## α-Al2O3 (R-3c), pair made of Zn substituting for Al and La substituting for Al, charge 0, spin 1/2, about C1 symmetry, nucleus: Al with 6 O at 1.80 to 1.98 Å, 1.97 Å from the atom with the most spin
DD-PBE0 on HSE06 geometries results
spin density integrated over the atom's Voronoi cell: -0.008 electrons